rhombohedral ordered RbI0.5Cl0.5 [R-3m] / r2SCAN+rVV10 / E_hull: 16 meV atom⁻¹ / crystal binding energy relative to isolated atoms: 3.09 eV per atom / volumetric mass density: 3.35 g cm⁻³ / formation enthalpy with spin-orbit coupling: -1.973 eV per atom
rhombohedral C5Hf8 [R-3m] / r2SCAN / formation enthalpy: -0.87 eV per atom
triclinic Cl4CsGd [P-1] / r2SCAN+rVV10 shifted to the HSE06 gap / lowest photon energy with direct absorption coefficient α_dir ≥ 1 μm⁻¹: 5.95 eV / computed absorption edge offset above Eg: 0.06 eV / lowest photon energy with direct absorption coefficient α_dir ≥ 10 μm⁻¹: 7.27 eV / α at 589 nm (direct transitions only): 0.00 per μm / ideal solar cell efficiency η (thickness L = 0.5 μm, direct absorption): 0.0 %
trigonal AgIrO6Pd [P-31c] / r2SCAN / closest Ir–O contact distance: 1.92 Å / closest Pd–O contact distance: 1.99 Å / closest Ag–O contact distance: 2.27 Å
tetragonal Au2MnRh [P4/mmm] / r2SCAN / mean atomic volume: 15.8 Å³/atom
orthorhombic AlCu4Mn [Cmmm] / r2SCAN / width of the hyperbolic region: 0.00 eV / ⟨ε2^inter⟩ (800–2500 nm): 18
tetragonal CuIn2Se4 [I-4] / r2SCAN+rVV10 / shear elastic modulus: 13.8 GPa / Young modulus: 37.1 GPa / Poisson ratio: 0.34 / volumetric mass density: 5.61 g cm⁻³ / B: 38.8 GPa / universal elastic anisotropy index: 1.1
Mg2Pd3Pt4 [C2/m] / r2SCAN / product of resistivity and electron mean free path along the least favourable axis: 18.7 ×10⁻¹⁶ Ω m²
hexagonal AsC2Hf4Zn [P-6m2] / r2SCAN / λ_dip (reflectance): 660 nm / reflectivity at the dip wavelength: 34 %
orthorhombic Br6CoCu2 [Ibam] / r2SCAN+U+rVV10 / E_hull: 103 meV atom⁻¹ / volumetric mass density: 4.53 g cm⁻³
cubic ordered RbTa0.5Nb0.5O3 [Fm-3m] / r2SCAN / mean atomic volume: 13.2 Å³/atom
monoclinic Cs2NbSSe2 [C2/m] / r2SCAN+rVV10 / electron density-of-states effective mass: 1.8 m₀ / effective conduction band density of states (300 K): 6e+19 cm⁻³ / energy separation between the two lowest conduction bands: 0.44 eV / hole effective mass: 3.7 m₀ / hole density-of-states effective mass: 6.4 m₀ / effective density of states in the valence band at room temperature: 4.1e+20 cm⁻³